Simulation summary

## InAu2Co2Sb in P-6m2
SevenNet-l3i5 (machine-learned potential) results
energy of formation: 0.18 eV/atom

## Ir21B6Sn2 in Fm-3m, at 10 GPa
r2SCAN results
volume: 12.7 Å³/atom

## V2TaHfO6 in R3, at 5 GPa
PBEsol results
volume: 10.6 Å³/atom

## NiPd5Fe6 in Immm
EAM (force field) results
volume: 13.1 Å³/atom

## Zn4Hg3CdSe8 in P3m1, +1.6% biaxial strain in the (10-10) plane
Hartree-Fock results
volume: 28.8 Å³/atom

## CsRbRhCl4Br2 in I-4m2
LDA results
net moment: 0.12 μB/atom

## Mn3VNb2 in P63/mmc, spins parallel
PBEsol results
density of states within about 0.4 eV of the Fermi level: 1.438 states/eV per atom
spin polarisation near the Fermi level: 5.17 %

## Al2GaP3 in Cc, -2% uniaxial strain along [100]
HSE06 results
longest distance from Al to its first shell of neighbours: 2.366 Å
mean transverse strain: 0.483 %

## ZnAlPSe in R3m
RPA@r²SCAN results
energy of formation: -0.85 eV/atom

## Ca3P2 in P63/mmc
PBEsol results
remark: doubtful: two programs disagree under PBEsol
energy of formation: -1.02 eV/atom
experiment: Ca3P2 (phase not stated): formation enthalpy -506.3 kJ/mol, or -1.049 eV/atom (298 K)

## NiCoCaGe2 in I-4m2
HSEsol results
net moment: 0.25 μB/atom

## CoGe2 in I4/mmm
PBEsol results
volume: 13.8 Å³/atom

## SrMg2Rh4Si4 in I-42m, at 5 GPa
PBEsol+DMFT results
theoretical band gap: 0.00 eV

## K2GeF6 in P-3m1, -1.2% biaxial strain in the (0001) plane
PBEsol results
energy relative to the unstrained cell: 1.493 meV/atom
mean in-plane stress, positive in tension: -0.949 GPa

## Sn3Cu6AuNi2 in Imm2, at 20 GPa
mBEEF results
density of states within about 0.4 eV of the Fermi level: 0.349 states/eV per atom

## Ni5Fe in P4/mmm, +3% biaxial strain in the (001) plane
EAM (force field) results
volume: 10.9 Å³/atom